Calculated properties

With HSE06+D3, we obtain for GeAs4Te7 (space group P-3m1) an ω$_{max}$(Γ) in HSE06 without LO-TO splitting of 218 cm^-1.